First-principles data

| Formula | Symmetry | System | experiment | Theory | Remark | Result |
|---|---|---|---|---|---|---|
| Sr2Cu4GeAs3 | P-4m2 | neutral N interstitial, 30-atom cell | - | PBEsol | - | electronic DOS in a window of about ±0.4 eV centered on the Fermi energy 0.304 states/eV per atom |
| ZnCu4Ni4 | I4/mmm | - | - | r²SCAN | - | electronic DOS in a window of about ±0.2 eV centered on the Fermi energy 0.788 states/eV per atom |
| ordered Li2RhAl0.5Ga0.5 | P-4m2 | - | - | LAK | - | electronic DOS in a window of about ±0.4 eV centered on the Fermi energy 0.298 states/eV per atom; Li2RhGa–Li2RhAl mixing energy (F-43m endmembers as reference) -1.746 meV/atom |
| (001)-oriented HfMgSb surface | P4/nmm | 14.7 Å thick layer | - | HSE06 | doubtful: it includes the strain energy of another functional's geometry | surface energy 0.60 J m⁻² |
| petedunnite (CaZnSi2O6) | C2/c | Fe substituting for Si, 1 in 8 | - | r²SCAN | - | lattice parameter a 9.882 angstrom; unit cell dimension b 8.905 angstrom; c-axis length 5.306 angstrom; mean dopant–neighbour distance over the 4 closest atoms 1.788 angstrom; relative change in volume per atom 1.199 % |
| Cs4Sb2O5 | Cm | neutral vacancy on the Cs sublattice (site 4 of 4), relative to the pure elements, supercell of 44 atoms | - | r²SCAN | - | E_form 3.71 eV |
| Sr3Ga3Ge2TaO14 | P321 | In substituting for Ge, 1 in 4 | - | r²SCAN+rVV10 | - | ΔE_sub 4.33 eV |
| (001)-oriented UNa4O5 surface | I4/m | 9.2 Å thick layer | - | PBEsol | - | ionization potential 4.09 eV |
| SrTiSb2 | R-3m | - | - | r²SCAN-L | - | electronic DOS in a window of about ±0.2 eV centered on the Fermi energy 0.350 states/eV per atom; mean Fermi speed 3.793 10⁵ m/s |
| In2Al5P2As5 | Cm | neutral Al vacancy (site 1 of 5), 42-atom cell, from the pure elements | - | PBEsol | - | E_form 3.95 eV |
| In5AgMg4 | P4/mmm | neutral vacancy on the In sublattice (site 3 of 3), relative to the pure elements, supercell of 40 atoms | - | r²SCAN+D3(BJ)-ATM | doubtful: it includes the strain energy of another functional's geometry | E_form 1.18 eV |
| Zn2SiO4-II | - | Be incorporated on the Si sublattice, 1 in every 6 substituted | undoped Zn2SiO4 (willemite, R-3): band gap = 5.4 eV | HSE06 | - | calculated max. energy gap near E_F 2.728 eV; calculated occupied-unoccupied gap 1.250 eV; net spin magnetisation per cell 2 μB; highest spin moment of any atom 0.404 μB |
| Bi2CdBa2 | Cmc21 | - | - | PBEsol | without LO-TO splitting | highest optical phonon frequency at Γ 119 1/cm |
| BiCuBaTe3 | P-1 | neutral vacancy on the Cu sublattice, relative to the pure elements, supercell of 36 atoms | - | r²SCAN | - | E_form 0.27 eV |
| MoLiRbO4 | Cc | - | - | HSE06 | - | lattice parameter a 9.825 angstrom; unit cell dimension b 5.724 angstrom; c-axis length 10.07 angstrom |
| NbTi3Ge5Si3 | P2 | neutral vacancy on the Ti sublattice (next to 5 Ge, 2 Nb, 5 Si and 2 Ti), 36-atom host supercell | - | MS-B86bl | - | electronic DOS in a window of about ±0.4 eV centered on the Fermi energy 0.391 states/eV per atom |